DFT results

DFT (r2SCAN) predicts that SrCuSn₃ (space group No. 63) has a Cu 3d PDOS per atom integrated over occupied states of 9.8, a centre of gravity of the occupied Cu 3d states with respect to the Fermi energy of -3.62 eV, a Sn 5s PDOS per atom integrated over occupied states of 1.5, a centre of gravity of the occupied Sn 5s states with respect to the Fermi energy of -7.55 eV, a Sn 5p PDOS per atom integrated over occupied states of 3.0 and a centre of gravity of the occupied Sn 5p states with respect to the Fermi energy of -2.83 eV. DFT (r2SCAN) predicts that Ba₁₆Pt₃Au₅ (space group No. 8) has a Ba 5p PDOS per atom integrated over occupied states of 6.0, a centre of gravity of the occupied Ba 5p states with respect to the Fermi energy of -14.49 eV, a Pt 5d PDOS per atom integrated over occupied states of 9.5, a centre of gravity of the occupied Pt 5d states with respect to the Fermi energy of -3.06 eV, an Au 5d PDOS per atom integrated over occupied states of 9.8 and a centre of gravity of the occupied Au 5d states with respect to the Fermi energy of -4.89 eV. DFT (r2SCAN) predicts that Sr2Cu4Ge3Sb (space group P-4m2) has a Sb 5s PDOS per atom integrated over occupied states of 1.7, a centre of gravity of the occupied Sb 5s states with respect to the Fermi energy of -9.78 eV, a Sb 5p PDOS per atom integrated over occupied states of 3.8 and a centre of gravity of the occupied Sb 5p states with respect to the Fermi energy of -3.60 eV. DFT (r2SCAN) predicts that Ti₃Mn₂Pd (space group No. 123) has a Ti 3d PDOS per atom integrated over occupied states of 2.9, a centre of gravity of the occupied Ti 3d states with respect to the Fermi energy of -1.94 eV, a Mn 3d PDOS per atom integrated over occupied states of 6.0, a centre of gravity of the occupied Mn 3d states with respect to the Fermi energy of -1.43 eV, a Pd 4d PDOS per atom integrated over occupied states of 9.2 and a centre of gravity of the occupied Pd 4d states with respect to the Fermi energy of -4.14 eV. DFT (r2SCAN) predicts that PtCu₂Au₈ (space group No. 12) has a Pt 5d PDOS per atom integrated over occupied states of 9.3, a centre of gravity of the occupied Pt 5d states with respect to the Fermi energy of -2.48 eV, a Cu 3d PDOS per atom integrated over occupied states of 9.8, a centre of gravity of the occupied Cu 3d states with respect to the Fermi energy of -2.38 eV, an Au 5d PDOS per atom integrated over occupied states of 9.7 and a centre of gravity of the occupied Au 5d states with respect to the Fermi energy of -4.47 eV. DFT (r2SCAN) gives SrMnN₂ (space group No. 14) a Mn 3d PDOS per atom integrated over occupied states of 5.2, a DOS-weighted average of E − E_VBM over occupied Mn 3d states of -3.72 eV, a N 2p PDOS per atom integrated over occupied states of 4.3 and a DOS-weighted average of E − E_VBM over occupied N 2p states of -4.06 eV. DFT (r2SCAN) gives Y₂Ru₂Zn₃ (space group No. 12) an Y 4d PDOS per atom integrated over occupied states of 2.2, a centre of gravity of the occupied Y 4d states with respect to the Fermi energy of -2.21 eV, a Ru 4d PDOS per atom integrated over occupied states of 7.6, a centre of gravity of the occupied Ru 4d states with respect to the Fermi energy of -2.33 eV, a Zn 3d PDOS per atom integrated over occupied states of 10 and a centre of gravity of the occupied Zn 3d states with respect to the Fermi energy of -7.38 eV. DFT (r2SCAN) predicts that MgPt4ZnGa2 (space group R-3m) has a Pt 5d PDOS per atom integrated over occupied states of 9.2, a centre of gravity of the occupied Pt 5d states with respect to the Fermi energy of -3.71 eV, a Zn 3d PDOS per atom integrated over occupied states of 10, a centre of gravity of the occupied Zn 3d states with respect to the Fermi energy of -7.72 eV, a Ga 4s PDOS per atom integrated over occupied states of 1.2 and a centre of gravity of the occupied Ga 4s states with respect to the Fermi energy of -7.95 eV. r²SCAN+rVV10 predicts that ZnIn₂Te₄ (space group No. 121) has a Zn 3d PDOS per atom integrated over occupied states of 10, a DOS-weighted average of E − E_VBM over occupied Zn 3d states of -6.82 eV, an In 5s PDOS per atom integrated over occupied states of 1.1, a DOS-weighted average of E − E_VBM over occupied In 5s states of -5.97 eV, an In 5p PDOS per atom integrated over occupied states of 1.7 and a Te 5s PDOS per atom integrated over occupied states of 1.8. r²SCAN+rVV10 gives C9H8BrN3O (space group P-1) a C 2p PDOS per atom integrated over occupied states of 2.8, a DOS-weighted average of E − E_VBM over occupied C 2p states of -4.59 eV, a H 1s PDOS per atom integrated over occupied states of 0.7, a DOS-weighted average of E − E_VBM over occupied H 1s states of -5.21 eV, an O 2p PDOS per atom integrated over occupied states of 4.6 and a DOS-weighted average of E − E_VBM over occupied O 2p states of -2.90 eV. r²SCAN+rVV10 predicts that HfVSe₄ (space group No. 12) has a Hf 5d PDOS per atom integrated over occupied states of 2.8, a V 3d PDOS per atom integrated over occupied states of 3.7, a centre of gravity of the occupied V 3d states with respect to the Fermi energy of -2.06 eV, a Se 4p PDOS per atom integrated over occupied states of 4.4 and a centre of gravity of the occupied Se 4p states with respect to the Fermi energy of -2.68 eV. r²SCAN+rVV10 predicts that C₁₂H₁₂Cl₄Cu₂N₆ (space group No. 15) has a H 1s PDOS per atom integrated over occupied states of 0.6, a DOS-weighted average of E − E_VBM over occupied H 1s states of -6.85 eV, a Cl 3p PDOS per atom integrated over occupied states of 5.6 and a DOS-weighted average of E − E_VBM over occupied Cl 3p states of -2.01 eV. r²SCAN+U+rVV10 predicts that Ba₂MnI₆ (space group No. 14) has a Ba 5p PDOS per atom integrated over occupied states of 6.0, a DOS-weighted average of E − E_VBM over occupied Ba 5p states of -12.55 eV, a Mn 3d PDOS per atom integrated over occupied states of 5.3, a DOS-weighted average of E − E_VBM over occupied Mn 3d states of -3.72 eV, an I 5p PDOS per atom integrated over occupied states of 5.7 and a DOS-weighted average of E − E_VBM over occupied I 5p states of -1.56 eV. DFT (r2SCAN) predicts that Zr12ZnIn3 (space group P4/mmm) has a Zr 4d PDOS per atom integrated over occupied states of 3.1, a centre of gravity of the occupied Zr 4d states with respect to the Fermi energy of -1.38 eV, a Zn 3d PDOS per atom integrated over occupied states of 9.9, a centre of gravity of the occupied Zn 3d states with respect to the Fermi energy of -6.76 eV, an In 5s PDOS per atom integrated over occupied states of 1.1 and a centre of gravity of the occupied In 5s states with respect to the Fermi energy of -6.28 eV. DFT (r2SCAN) predicts that LaRhBi (space group No. 189) has a Bi 6s PDOS per atom integrated over occupied states of 1.6, a centre of gravity of the occupied Bi 6s states with respect to the Fermi energy of -11.46 eV, a Bi 6p PDOS per atom integrated over occupied states of 3.3 and a centre of gravity of the occupied Bi 6p states with respect to the Fermi energy of -3.30 eV. DFT (r2SCAN) gives Ca₂MgSbO₆ (space group No. 14) a Sb 5s PDOS per atom integrated over occupied states of 0.6, a centre of gravity of the occupied Sb 5s states with respect to the Fermi energy of -7.16 eV, a Sb 5p PDOS per atom integrated over occupied states of 1.0, a centre of gravity of the occupied Sb 5p states with respect to the Fermi energy of -4.02 eV, an O 2p PDOS per atom integrated over occupied states of 5.2 and a centre of gravity of the occupied O 2p states with respect to the Fermi energy of -1.67 eV.